Q: What does r2SCAN+rVV10 give for an As atom (bonded to 3 H, and to W of the surface) of intact adsorbed AsH3 on bare W(110) (coverage 0.88 per nm²) (remark: at best metastable, as a reacted form is lower)?
A: The As–H bond length is 1.51 Å, the r(As_ads–W_surf) is 2.59 Å and the height along the surface normal, measured from the adsorbate-free slab's topmost heavy atom is 2.7 Å.